Simulation summary

uncovered WC(0001) terminated by W, tetrakis(ethylmethylamido)hafnium adsorbed, in-plane cell area 0.88 nm²; r2SCAN+rVV10 (remark: not checked against measurements; a lower, reacted state exists; crowded by its periodic images); ΔE_ads for the molecularly adsorbed state (negative = stable): -3.94 eV
amorphous TiO₂ with adsorbed O-Mo(PhEt)(PhEt·H)* (OH density 4.1 per nm²) from the addition of bis(ethylbenzene)molybdenum to O-H* with no gas-phase byproduct, reaction Mo(PhEt)(PhEt·H)* + H2 → Mo(PhEt·H)(H2)* + PhEt (with the co-reactant's H-H bond parted), in-plane cell area 1.46 nm²; HSE06-D3(BJ)//r2SCAN+rVV10 (remark: not checked against measurements; one patch of a glass that a learned potential made; the precursor's own reaction is doubtful); net reaction energy with reactants and products at infinite separation: 1.00 eV
hexagonal La₂O₃(0001) surface with a hydroxyl density of 10.0 OH/nm², reaction [C6H6N]* + MoO2Cl2 → Cl* + [C6H6N]MoO2Cl at a full inhibitor layer of aniline (bound by aniline + OH* → C6H6N* + H2O; 3.3 per nm²), less one molecule per cell,, supercell area 1.20 nm², p_gas = 10 Pa; transition-state theory on HSE06-D3(BJ)//r2SCAN+rVV10 (remark: not checked against measurements; from a constrained structure, not a true saddle; the products lie above the transition state; the slab has a lower form; the surface has many forms, and lower ones may exist; with estimated vibrations); Arrhenius activation energy at 400 °C, relative to the adsorbed state: 0.16 eV; log10(k/s⁻¹) from the adsorbed state at 400 °C: 12.0; log10 of the reaction probability per surface collision at 400 °C: 0.0
W(110) + (2×1)-O(3-fold hollow) at θ = 1/2, reaction C4H9S* → C4H8 + S* + H* at a full inhibitor layer of butanethiol (bound by BuSH → C4H9S* + ½ H2; 5.3 per nm²), in-plane cell area 1.70 nm²; transition-state theory on rev-vdW-DF2//r2SCAN+rVV10 (remark: r2SCAN+rVV10 missed its lab check on layers' densities and losses; a higher saddle may lie on the way; with estimated vibrations); forward activation energy from the Arrhenius equation at 250 °C: 1.64 eV; log10[k₊ (s⁻¹)] for the forward reaction at 250 °C: -2.1
amorphous HfO₂ with 6.7 OH per 100 Å² of surface, tetrakis(dimethylamido)hafnium adsorbed on a full inhibitor layer of octylphosphonic acid (bound by OctPO3H2 + OH* → PC8H17O3* + H* + H2O; 5.0 per nm²), less one molecule per cell,, in-plane cell area 1.19 nm²; transition-state theory on r2SCAN+rVV10 (remark: not checked against measurements; one patch of a glass that a learned potential made; the reference layer relaxed to a lower form; with estimated vibrations); log10 of the rate constant for non-dissociative desorption in s⁻¹ at 150 °C: 11.7
bare Cu(111), hydridodimethylaluminium adsorbed on a full inhibitor layer of butanethiol (bound by BuSH → C4H9S* + ½ H2; 6.1 per nm²), less one molecule per cell,, 1.48 nm² cell; transition-state theory on optB88-vdW//r2SCAN+rVV10 (remark: not checked against measurements; with estimated vibrations); kB T² d ln k_des/dT for molecular desorption at 250 °C: 1.34 eV; log10 of the rate constant for non-dissociative desorption in s⁻¹ at 150 °C: 0.4; log10 of the rate constant for non-dissociative desorption in s⁻¹ at 250 °C: 3.4; log10 of the rate constant for non-dissociative desorption in s⁻¹ at 350 °C: 5.5
bare cobalt(0001), bis(ethylcyclopentadienyl)ruthenium adsorbed on a full inhibitor layer of bis(dimethylamino)dimethylsilane (bound by SiMe2(NMe2)2 → SiC6H17N2* + ½ H2; 0.7 per nm²), in-plane cell area 1.47 nm²; transition-state theory on r2SCAN+rVV10 (remark: not checked against measurements; with estimated vibrations); kB T² d ln k_des/dT for molecular desorption at 250 °C: 0.96 eV; log10 of the rate constant for non-dissociative desorption in s⁻¹ at 150 °C: 6.8; log10 of the rate constant for non-dissociative desorption in s⁻¹ at 250 °C: 9.0; log10 of the rate constant for non-dissociative desorption in s⁻¹ at 350 °C: 10.5
hydroxylated rutile-type SnO₂(110) with 4.7 μ1-OH and 4.7 μ2-OH per nm², reaction O-H* + HfCl4 → O-HfCl3* + HCl, in-plane cell area 1.29 nm²; HSE06-D3(BJ)//r2SCAN+rVV10 (remark: not checked against measurements; sensitive to the slab's thickness); E(adsorbed products) − E(separated reactants): -1.42 eV; net reaction energy with reactants and products at infinite separation: -1.00 eV; energy required to desorb the gaseous product: 0.41 eV
amorphous WO₃ surface bearing 4.1 OH groups per square nanometer, a model of the native oxide on W metal, reaction O-H* + Mo(PhEt)2 → O-Mo(PhEt)(PhEt·H)* (Mo(PhEt)2 = bis(ethylbenzene)molybdenum), in-plane cell area 1.46 nm²; HSE06-D3(BJ)//r2SCAN+rVV10 (remark: r2SCAN+rVV10 missed its lab check on barriers; a lower path may exist; a spin crossing wasn't calculated; its electronic state is in doubt; one patch of a glass that a learned potential made; the path was followed in a higher electronic state); apparent barrier (transition state vs. separated reactants): -0.76 eV
Ru(0001) with O adatoms occupying 25% of the hcp hollow sites in a (2×2) array, reaction HfCl4 → HfCl3* + Cl* at a full inhibitor layer of (dimethylamino)trimethylsilane (bound by SiMe3(NMe2) → SiC3H9* + C2H6N*; 1.1 per nm²), less one molecule per cell,, in-plane cell area 1.76 nm²; r2SCAN+rVV10; transition-state Bader charge of the reacting Ru atom: 0.27 e; transition-state Bader charge of the reacting O atom: -1.12 e; transition-state Bader charge of the reacting Hf atom: 2.34 e; transition-state Bader charge of the reacting Cl atom: -0.54 e
Si₀.₅Ge₀.₅(100) with Si–Ge dimers each carrying OH on the Si and H on the Ge, the OH alternating sides along the row, reaction Ge-H* + Ru(tmm)(CO)3 → Ge-Ru(CO)3(tmm·H)* (Ru(tmm)(CO)3 = tricarbonyl(trimethylenemethane)ruthenium), supercell area 1.22 nm², p_gas = 10 Pa; transition-state theory on HSE06-D3(BJ)//r2SCAN+rVV10 (remark: r2SCAN+rVV10 missed its lab check on sticking probabilities; one random arrangement of the alloy); Arrhenius activation energy at 250 °C, relative to the adsorbed state: 1.60 eV; log10(k/s⁻¹) from the adsorbed state at 250 °C: -2.6; log10 of the rate constant of the reverse reaction in s⁻¹ at 250 °C: -5.5; log10 of the reaction probability per surface collision at 250 °C: -14.7
α-cristobalite SiO2(101) with 4.9 single silanols per nm², Mo(CO)6 adsorbed, 1.63 nm² cell; transition-state theory on r2SCAN+rVV10 (remark: not checked against measurements); kB T² d ln k_des/dT for molecular desorption at 250 °C: 0.44 eV; log10 of the pre-exponential for desorption of the adsorbed molecule without reaction, in s⁻¹, at 250 °C: 16.7; log10 of the rate constant for non-dissociative desorption in s⁻¹ at 150 °C: 11.4; log10 of the rate constant for non-dissociative desorption in s⁻¹ at 250 °C: 12.4; log10 of the rate constant for non-dissociative desorption in s⁻¹ at 350 °C: 13.1
bare molybdenum(110), reaction C5H4N* + H2 → pyridine + H* at a full inhibitor layer of pyridine (bound by pyridine → C5H4N* + ½ H2; 4.6 per nm²), in-plane cell area 1.54 nm²; RPBE//r2SCAN+rVV10 (remark: r2SCAN+rVV10 missed its lab check on layers' densities and losses); E(adsorbed products) − E(separated reactants): -0.22 eV; net reaction energy with reactants and products at infinite separation: -0.99 eV; energy required to desorb the gaseous product: -0.77 eV
amorphous Ta₂O₅ with 4.7 OH per 100 Å² of surface, reaction O-H* + Ru(cymene)(chd) → O-Ru(chd)(cymene·H)* (Ru(cymene)(chd) = (1,3-cyclohexadiene)(p-cymene)ruthenium), in-plane cell area 1.27 nm²; r2SCAN+rVV10 (remark: one patch of a glass that a learned potential made; the slab has a lower form); r(H–C) for the bond formed, product structure: 1.10 Å; r(Ru–O) for the bond formed, product structure: 2.24 Å
bare c-TaN(100) (distorted), reaction MoO2(acac)2 → C10H13MoO6* + H* (by C-H scission, with the H going to the surface's N; MoO2(acac)2 = bis(acetylacetonato)dioxomolybdenum), in-plane cell area 1.54 nm²; r2SCAN+rVV10 (remark: this method missed its lab check on barriers; crowded by its periodic images; other bonds change too; the ideal slab's distortion is peculiar to this cell); maximum activation energy from any minimum along the reaction path: 1.07 eV
native oxide of molybdenum, modeled as amorphous MoO₃ with 4.1 OH per nm², reaction Hf(MeCp)2Me2 → Hf(MeCp)2Me* + Me* (Hf(MeCp)2Me2 = dimethylbis(methylcyclopentadienyl)hafnium), supercell area 1.46 nm², p_gas = 10 Pa; transition-state theory on HSE06-D3(BJ)//r2SCAN+rVV10 (remark: r2SCAN+rVV10 missed its lab check on sticking probabilities; an upper limit; from a constrained structure, not a true saddle; one patch of a glass that a learned potential made; the product can fall back, so it assumes a further step that takes 1 s; with estimated vibrations); common logarithm of the net per-site reaction rate in s⁻¹ at 150 °C, competition from other reactions ignored: -2.8; common logarithm of the net per-site reaction rate in s⁻¹ at 250 °C, competition from other reactions ignored: -2.6; common logarithm of the net per-site reaction rate in s⁻¹ at 350 °C, competition from other reactions ignored: -2.4; common logarithm of the net per-site reaction rate in s⁻¹ at 450 °C, competition from other reactions ignored: -2.4
clean TiN(100) surface, reaction MoO2(acac)2 → C10H13MoO6* + H* (by C-H scission, with the H going to the surface's N; MoO2(acac)2 = bis(acetylacetonato)dioxomolybdenum), supercell area 1.78 nm², p_gas = 10 Pa; transition-state theory on optB88-vdW//r2SCAN+rVV10 (remark: r2SCAN+rVV10 missed its lab check on sticking probabilities; crowded by its periodic images; the adsorbed molecule has a nearly broken bond; the product can fall back, so it assumes a further step that takes 1 s; with estimated vibrations); common logarithm of the net per-site reaction rate in s⁻¹ at 150 °C, competition from other reactions ignored: -9.2; common logarithm of the net per-site reaction rate in s⁻¹ at 250 °C, competition from other reactions ignored: -7.3; common logarithm of the net per-site reaction rate in s⁻¹ at 350 °C, competition from other reactions ignored: -6.1; common logarithm of the net per-site reaction rate in s⁻¹ at 450 °C, competition from other reactions ignored: -5.1
disordered RuO2 layer on Ru(0001), with 3.8 OH per nm² (a model of ruthenium's native oxide), reaction RuCp2 → C10H9Ru* + H* (by C-H scission; RuCp2 = bis(cyclopentadienyl)ruthenium), 1.57 nm² cell; r2SCAN+rVV10 (remark: one patch of a glass that a learned potential made); dTS(H–O) of the bond formed in the reaction: 1.22 Å; dTS(C–H) of the bond cleaved in the reaction: 1.42 Å; TS imaginary frequency (lower bound): 1399 cm^-1
bare iridium(111), reaction MoCl5 → MoCl4* + Cl* at a full inhibitor layer of aniline (bound by aniline → aniline*; 1.3 per nm²), less one molecule per cell,, supercell area 1.59 nm², p_gas = 10 Pa; transition-state theory on optB88-vdW//r2SCAN+rVV10 (remark: not checked against measurements; with estimated vibrations); Arrhenius activation energy at 400 °C, relative to the adsorbed state: 0.38 eV; log10(k/s⁻¹) from the adsorbed state at 400 °C: 10.3; log10 of the rate constant of the reverse reaction in s⁻¹ at 400 °C: 9.8; log10(forward TOF / s⁻¹) at 400 °C, without the back reaction: 4.1
4H-SiC(0001) surface with one OH group bonded to each topmost Si, reaction Mo(PhEt)2 → Mo(PhEt)* + PhEt (Mo(PhEt)2 = bis(ethylbenzene)molybdenum), supercell area 0.98 nm², p_gas = 10 Pa; transition-state theory on rev-vdW-DF2//r2SCAN+rVV10 (remark: this method missed its lab check on sticking probabilities; a lower path may exist; an electron probably moves on adsorption; crowded by its periodic images; on the hexagonally stacked one of this polytype's two terraces; the path was followed in a higher electronic state; the saddle covers only part of the step; the saddle may be that of another motion); common logarithm of the net per-site reaction rate in s⁻¹ at 150 °C, competition from other reactions ignored: -20.6; common logarithm of the net per-site reaction rate in s⁻¹ at 250 °C, competition from other reactions ignored: -16.9; common logarithm of the net per-site reaction rate in s⁻¹ at 350 °C, competition from other reactions ignored: -14.3; common logarithm of the net per-site reaction rate in s⁻¹ at 450 °C, competition from other reactions ignored: -12.4
Si(100)-(2×1), with one H on each dimer atom, carrying the product of Si-H* + Ru(EtCp)(dmpd) → Si-Ru(EtCp)* + Hdmpd, reaction Ru(EtCp)* + H2 → RuH* + EtCpH, in-plane cell area 1.18 nm²; HSE06-D3(BJ)//r2SCAN+rVV10 (remark: not checked against measurements; the reference surface relaxed to a lower form; the saddle may be that of another motion); transition-state energy relative to the adsorbed state: 0.42 eV; apparent barrier (transition state vs. separated reactants): 0.13 eV; maximum activation energy from any minimum along the reaction path: 1.01 eV
amorphous Al₂O₃ with 7.2 OH per 100 Å² of surface, reaction [C5H7O2]* + Hf(NMe2)4 → NMe2* + [C5H7O2]Hf(NMe2)3* (Hf(NMe2)4 = tetrakis(dimethylamido)hafnium) at a full inhibitor layer of acetylacetone (enol) (bound by Hacac + OH* → C5H7O2* + H2O; 3.6 per nm²), in-plane cell area 1.11 nm²; r2SCAN+rVV10 (remark: not checked against measurements; from a constrained structure, not a true saddle; one patch of a glass that a learned potential made; the slab has a lower form; the top may be a constrained point on the way into the layer); apparent barrier (transition state vs. separated reactants): 1.53 eV